Computed values

Compound & Space group & Theory & Result & experimental value \\
\hline
In2GeP2 & R3m & r2SCAN & density 4.78 g/cm³; cohesive energy 3.32 eV/atom & - \\
YbHF & P$\bar{6}$2m & r2SCAN & density 8.52 g/cm³; energy above competing phases 55 meV/atom; cohesive energy 4.06 eV/atom; states at Fermi level 0.25 per eV per atom & - \\
Mo$_{3}$YLiO$_{8}$ & P3m1 & r2SCAN+U & density 5.66 g/cm³; energy above competing phases 80 meV/atom & density = 5.72 g/cm³ (powder) \\
BiTlF$_{4}$ & R$\bar{3}$m & r2SCAN & density 7.39 g/cm³; cohesive energy 3.67 eV/atom & - \\
LiAlSe₂ & Pna2₁ & r2SCAN & density 3.42 g/cm³; energy above competing phases -101 meV/atom; cohesive energy 3.82 eV/atom & - \\
Zr2BCl2 & P-3m1 & optB86b-vdW & density 4.58 g/cm³; energy above competing phases -60 meV/atom; states at Fermi level 0.24 per eV per atom & - \\
ZrCuTe$_{2}$ & Pm & r2SCAN & density 6.66 g/cm³; energy above competing phases 188 meV/atom; cohesive energy 4.14 eV/atom; states at Fermi level 0.25 per eV per atom & - \\
InMgAgBr$_{6}$ & R3 & optB86b-vdW & density 4.78 g/cm³; energy above competing phases -3 meV/atom & - \\
RuTh$_{3}$ & I$\bar{4}$2m & r2SCAN & density 12.22 g/cm³; energy above competing phases 95 meV/atom; cohesive energy 6.28 eV/atom; states at Fermi level 1.09 per eV per atom & - \\
RbIF$_{2}$ & R$\bar{3}$m & r2SCAN+rVV10 & density 4.44 g/cm³; cohesive energy 2.99 eV/atom & - \\
IrSrN & P4/mmm & r2SCAN+rVV10 & density 8.70 g/cm³; energy above competing phases -116 meV/atom; cohesive energy 5.49 eV/atom; states at Fermi level 0.25 per eV per atom & - \\
ZrCaF$_{6}$ & P4$_{2}$/m & PBEsol & density 3.97 g/cm³ & - \\
PdNa$_{2}$Cl$_{4}$ & P4/mmm & r2SCAN+rVV10 & density 3.03 g/cm³; energy above competing phases 33 meV/atom; cohesive energy 3.21 eV/atom & - \\
TlOCl & Pmmn & vdW-DF3-opt2 & density 6.66 g/cm³ & - \\
Ta$_{2}$SbS$_{4}$ & P$\bar{3}$m1 & r2SCAN+rVV10 & density 7.05 g/cm³; energy above competing phases 30 meV/atom; cohesive energy 5.55 eV/atom; states at Fermi level 0.43 per eV per atom & - \\
PON & Ima2 & PBEsol & density 2.50 g/cm³ & - \\
rutile SnO$_{2}$ & - & r2SCAN+rVV10 & density 6.95 g/cm³; energy above competing phases -548 meV/atom; cohesive energy 5.01 eV/atom & density = 6.99 g/cm³, cohesive energy = 1381.1 kJ/mol (enthalpy of atomisation at 298.15 K) \\
CsCd5Tl4 & P-3m1 & r2SCAN & density 7.95 g/cm³; energy above competing phases 56 meV/atom; cohesive energy 1.47 eV/atom; states at Fermi level 0.52 per eV per atom & - \\
CdPt3O6 & Cmmm & r2SCAN & density 11.23 g/cm³; energy above competing phases -60 meV/atom; cohesive energy 4.35 eV/atom & - \\
GaSe & P$\bar{3}$m1 & r2SCAN+rVV10 & density 5.02 g/cm³; energy above competing phases 6 meV/atom; cohesive energy 3.54 eV/atom & GaSe (hexagonal, P63/mmc): density = 5.03 g/cm³ \\
AgI3 & C2 & r2SCAN+rVV10 & density 5.48 g/cm³; cohesive energy 2.00 eV/atom & - \\
CsIO2 & Amm2 & r2SCAN+rVV10 & density 5.15 g/cm³; energy above competing phases 264 meV/atom; cohesive energy 2.93 eV/atom & - \\
BaGeTe2 & R-3m & r2SCAN & density 5.50 g/cm³; energy above competing phases 193 meV/atom; cohesive energy 3.54 eV/atom & - \\
RhSeCl & P6$_{3}$mc & r2SCAN & density 5.45 g/cm³; energy above competing phases -68 meV/atom; cohesive energy 3.83 eV/atom & - \\
CdPtGe & F$\bar{4}$3m & r2SCAN & density 10.63 g/cm³; energy above competing phases 117 meV/atom; cohesive energy 3.79 eV/atom; states at Fermi level 0.52 per eV per atom & - \\
Ge$_{2}$As & R$\bar{3}$m & r2SCAN+rVV10 & density 5.29 g/cm³; energy above competing phases 37 meV/atom; cohesive energy 3.73 eV/atom; states at Fermi level 0.04 per eV per atom & - \\
LiRbIBr & Cmcm & r2SCAN & density 3.53 g/cm³; energy above competing phases 4 meV/atom; cohesive energy 2.96 eV/atom & - \\
Be$_{2}$PI & Pna2$_{1}$ & r2SCAN & density 3.65 g/cm³; energy above competing phases 114 meV/atom; cohesive energy 3.40 eV/atom & - \\
KH$_{3}$F$_{4}$ & R$\bar{3}$c & r2SCAN & density 2.14 g/cm³; energy above competing phases -2 meV/atom; cohesive energy 3.50 eV/atom & - \\
Bi$_{2}$SnBa$_{2}$ & Imm2 & PBE & density 6.93 g/cm³; energy above competing phases 32 meV/atom; cohesive energy 3.12 eV/atom; states at Fermi level 0.47 per eV per atom & - \\
CdFr$_{4}$P$_{2}$ & P6$_{3}$/mmc & r2SCAN+rVV10 & density 5.34 g/cm³; energy above competing phases 61 meV/atom & - \\
AlKBr$_{4}$ & I4$_{1}$/a & r2SCAN+rVV10 & density 3.28 g/cm³; cohesive energy 3.32 eV/atom & - \\